Relaxed structures from a DFT study of the reaction Ru(cod)(CO)3* → Ru(cod)(CO)2* + CO* on Ru(0001) precovered with 10.1 H per nm²

They can include metastable forms and reference structures, such as a clean host or a free molecule. Learned potentials proposed many of the starting structures, and made any amorphous part.

A slab (H16Ru100), relaxed in rev-vdW-DF2 with the first 50 atoms held:
116
Lattice="13.5531 0 0 -6.7765 11.7373 0 0 0 25" pbc="T T F"
Ru 0 1.565 6
Ru 2.711 1.565 6
Ru 5.421 1.565 6
Ru 8.132 1.565 6
Ru 10.842 1.565 6
Ru -1.355 3.912 6
Ru 1.355 3.912 6
Ru 4.066 3.912 6
Ru 6.777 3.912 6
Ru 9.487 3.912 6
Ru -2.711 6.26 6
Ru 0 6.26 6
Ru 2.711 6.26 6
Ru 5.421 6.26 6
Ru 8.132 6.26 6
Ru -4.066 8.607 6
Ru -1.355 8.607 6
Ru 1.355 8.607 6
Ru 4.066 8.607 6
Ru 6.776 8.607 6
Ru -5.421 10.955 6
Ru -2.711 10.955 6
Ru 0 10.955 6
Ru 2.711 10.955 6
Ru 5.421 10.955 6
Ru 1.355 0.782 8.138
Ru 4.066 0.782 8.138
Ru 6.777 0.782 8.138
Ru 9.487 0.782 8.138
Ru 12.198 0.782 8.138
Ru 0 3.13 8.138
Ru 2.711 3.13 8.138
Ru 5.421 3.13 8.138
Ru 8.132 3.13 8.138
Ru 10.843 3.13 8.138
Ru -1.355 5.477 8.138
Ru 1.355 5.477 8.138
Ru 4.066 5.477 8.138
Ru 6.777 5.477 8.138
Ru 9.487 5.477 8.138
Ru -2.711 7.825 8.138
Ru 0 7.825 8.138
Ru 2.711 7.825 8.138
Ru 5.421 7.825 8.138
Ru 8.132 7.825 8.138
Ru -4.066 10.172 8.138
Ru -1.355 10.172 8.138
Ru 1.355 10.172 8.138
Ru 4.066 10.172 8.138
Ru 6.777 10.172 8.138
Ru -0.004 1.567 10.267
Ru 2.707 1.566 10.26
Ru 5.427 1.562 10.264
Ru 8.136 1.562 10.267
Ru 10.843 1.567 10.258
Ru -1.355 3.916 10.271
Ru 1.357 3.911 10.268
Ru 4.064 3.916 10.25
Ru 6.777 3.912 10.27
Ru 9.487 3.91 10.263
Ru -2.71 6.258 10.257
Ru 0.004 6.255 10.257
Ru 2.716 6.263 10.257
Ru 5.413 6.264 10.256
Ru 8.13 6.263 10.268
Ru -4.064 8.603 10.264
Ru -1.349 8.606 10.264
Ru 1.355 8.604 10.264
Ru 4.066 8.609 10.265
Ru 6.774 8.605 10.253
Ru -5.423 10.956 10.261
Ru -2.711 10.954 10.279
Ru 0.006 10.952 10.269
Ru 2.713 10.953 10.262
Ru 5.423 10.954 10.263
Ru 1.361 5.51 12.338
Ru 4.069 5.49 12.343
Ru 6.764 5.487 12.336
Ru 0.011 7.807 12.343
Ru 2.726 7.819 12.322
Ru 5.403 7.811 12.347
Ru 4.059 10.172 12.327
Ru 12.178 0.747 12.364
Ru 1.376 0.773 12.385
Ru 4.071 0.784 12.36
Ru 6.758 0.794 12.39
Ru 9.508 0.754 12.368
Ru 0.024 3.143 12.393
Ru 2.732 3.138 12.363
Ru 5.397 3.14 12.363
Ru 8.109 3.142 12.393
Ru 10.845 3.105 12.39
Ru -1.339 5.514 12.366
Ru 9.485 5.499 12.387
Ru -2.711 7.826 12.36
Ru 8.113 7.841 12.367
Ru 1.394 10.146 12.367
Ru -4.07 10.165 12.361
Ru -1.351 10.152 12.395
Ru 6.768 10.161 12.363
H 2.695 0.004 13.433
H 5.423 0.011 13.431
H 9.496 2.338 13.416
H 12.188 2.338 13.414
H 1.371 2.361 13.431
H 6.757 2.366 13.438
H -2.709 4.71 13.399
H 0.018 4.74 13.422
H 8.115 4.712 13.423
H 9.485 7.039 13.432
H 6.738 8.601 13.443
H -2.709 9.365 13.43
H 0.032 9.354 13.421
H 1.392 11.712 13.409
H 6.75 11.707 13.425
H 4.061 3.943 13.456
